Calculated properties

crystal; symmetry; system; method; remark; result
O vacancy near the interface of monoclinic-phase HfO₂(001) on an amorphous SiO₂ layer; -; 0.2 Å into the monoclinic HfO2 from interface 1, at a site bonded to 2 Hf + 1 Si; HSE06; "one site in one model; the defect moves or rebonds away from this site; this method missed its lab check; includes rebonding"; configuration coordinate displacement ΔQ for the +2/0 transition 23.9 amu^½ Å
beta-Si3N4; P63/m; Ta on Si's site, net spin 1 μB at charge 0 and 0 μB at charge -1; HISS; the spin is unsure; "configuration coordinate displacement ΔQ for the 0/-1 transition 2.53 amu^½ Å; maximum ionic displacement between the 0 and -1 charge states 0.15 Å"
wurtzite gallium mononitride; P6₃mc; point defect Re(Ga), spin state with total moment 1 μB for defect charge +1 and 0 μB for defect charge 0; DD-r²SCAN; -; "configuration coordinate displacement ΔQ for the +1/0 transition 1.55 amu^½ Å; maximum ionic displacement between the +1 and 0 charge states 0.09 Å"
monoclinic HfO2; P21/c; Fe on Hf's site, net spin 4 μB at charge 0 and 5 μB at charge -1; HSE06; the spin is unsure; "configuration coordinate displacement ΔQ for the 0/-1 transition 2.61 amu^½ Å; maximum ionic displacement between the 0 and -1 charge states 0.19 Å"